{"compound": "La2NTeF", "space_group": "I-4m2", "method": "DFT (r2SCAN)", "bulk over shear modulus": 2.13, "longitudinal sound speed [km/s]": 4.15, "transverse sound speed [km/s]": 2.23, "mean sound speed [km/s]": 2.49, "Debye temperature [K]": 261, "minimum lattice thermal conductivity [W/(m K)]": 0.60}
{"compound": "Tl2ZnGeTe4", "space_group": "I-42m", "method": "r2SCAN+rVV10", "bulk over shear modulus": 1.83, "longitudinal sound speed [km/s]": 2.63, "transverse sound speed [km/s]": 1.48, "mean sound speed [km/s]": 1.65, "Debye temperature [K]": 157, "minimum lattice thermal conductivity [W/(m K)]": 0.32}
{"compound": "TaRhS4", "space_group": "Pmn21", "method": "r2SCAN+rVV10", "bulk over shear modulus": 1.91, "longitudinal sound speed [km/s]": 3.65, "transverse sound speed [km/s]": 2.03, "mean sound speed [km/s]": 2.26, "Debye temperature [K]": 251, "minimum lattice thermal conductivity [W/(m K)]": 0.60}
{"compound": "Ba2Mg2P3", "space_group": "C2/m", "method": "r2SCAN+rVV10", "bulk over shear modulus": 1.48, "longitudinal sound speed [km/s]": 5.10, "transverse sound speed [km/s]": 3.04, "mean sound speed [km/s]": 3.37, "Debye temperature [K]": 337, "minimum lattice thermal conductivity [W/(m K)]": 0.70}
{"compound": "RhSe2", "space_group": "Pnma", "method": "DFT (r2SCAN)", "bulk over shear modulus": 2.13, "longitudinal sound speed [km/s]": 4.75, "transverse sound speed [km/s]": 2.55, "mean sound speed [km/s]": 2.85, "Debye temperature [K]": 315, "minimum lattice thermal conductivity [W/(m K)]": 0.75}
{"compound": "melilite-type Gd2Be2GeO7", "method": "DFT (r2SCAN)", "bulk over shear modulus": 1.91, "longitudinal sound speed [km/s]": 6.59, "transverse sound speed [km/s]": 3.66, "mean sound speed [km/s]": 4.08, "Debye temperature [K]": 543, "minimum lattice thermal conductivity [W/(m K)]": 1.5}
{"compound": "TiTa5W2", "space_group": "I4/mmm", "method": "DFT (r2SCAN)", "remark": "metallic, and in good metals electrons carry most of the heat", "bulk over shear modulus": 3.81, "longitudinal sound speed [km/s]": 4.22, "transverse sound speed [km/s]": 1.86, "mean sound speed [km/s]": 2.10, "Debye temperature [K]": 242, "minimum lattice thermal conductivity [W/(m K)]": 0.66}
{"compound": "HfZrNiRh", "space_group": "F-43m", "method": "DFT (r2SCAN)", "remark": "metallic, and in good metals electrons carry most of the heat", "bulk over shear modulus": 4.47, "longitudinal sound speed [km/s]": 4.49, "transverse sound speed [km/s]": 1.86, "mean sound speed [km/s]": 2.11, "Debye temperature [K]": 245, "minimum lattice thermal conductivity [W/(m K)]": 0.70}